LDA gives an Y2AlSi2(100) slab in Immm (t_film = 8.1 Å) (remark: doubtful) a DOS near EF (about ±0.2 eV) of 0.644 states/eV per atom.
LDA predicts that Ti2C in R-3m has a DOS near EF (about ±0.2 eV) of 0.577 states/eV per atom and a ⟨vF⟩ of 3.043 10⁵ m/s.
LDA predicts that the (10-10) surface of Fe2Ni in P-3m1 (10.1 Å film) (remark: doubtful) has a DOS near EF (about ±0.2 eV) of 1.238 states/eV per atom, a spin polarisation of the electronic states near the Fermi level of -28.89 % and a maximum spin magnetic moment on a single atom of 2.588 μ_B.
r2SCAN gives a TiTaCN(11-20) slab in R3m (t_film = 7.7 Å) a DOS near EF (about ±0.2 eV) of 0.380 states/eV per atom.
LDA predicts that a Cu2ZrP2(0001) slab in P-3m1 (t_film = 18.3 Å) has a DOS near EF (about ±0.2 eV) of 0.167 states/eV per atom.
PBEsol gives the (010) surface of TiTa in Cmmm (9.2 Å film) a DOS near EF (about ±0.2 eV) of 1.789 states/eV per atom.
PW91 gives a NaCl-type InTe(001) slab (t_film = 9.4 Å) a DOS near EF (about ±0.2 eV) of 0.439 states/eV per atom.
PBEsol predicts that a HfSe(11-20) slab in P-6m2 (t_film = 3.5 Å) has a DOS near EF (about ±0.2 eV) of 1.293 states/eV per atom.
PBEsol gives PtNiZn2 in Pmmm a DOS near EF (about ±0.2 eV) of 0.257 states/eV per atom, a shear modulus (VRH average) of 70.75 GPa and an E_VRH of 188.3 GPa.
PBE gives a NbW2CrP2(110) slab in P4mm (t_film = 4.5 Å) (remark: doubtful) a DOS near EF (about ±0.2 eV) of 0.642 states/eV per atom.
r2SCAN+D3(BJ) gives a sheet of 1T-TaS2 in P-3m1 (1 layer) a DOS near EF (about ±0.2 eV) of 0.509 states/eV per atom.
r2SCAN gives the (110) surface of Ta5As4 in I4/m (20.8 Å film) a DOS near EF (about ±0.2 eV) of 0.384 states/eV per atom.
PBEsol predicts that a WC-type NbN(11-20) slab (t_film = 4.4 Å) has a DOS near EF (about ±0.2 eV) of 0.927 states/eV per atom.
PBE predicts that a sheet of MoReS4 in Cm (1 layer) has a DOS near EF (about ±0.2 eV) of 0.511 states/eV per atom.
LDA predicts that the (111) surface of Mo in Im-3m (4.6 Å film) (remark: doubtful) has a DOS near EF (about ±0.2 eV) of 0.651 states/eV per atom.
PBE gives PtBi2 in I4/mmm a DOS near EF (about ±0.2 eV) of 0.434 states/eV per atom and a ⟨vF⟩ of 7.614 10⁵ m/s.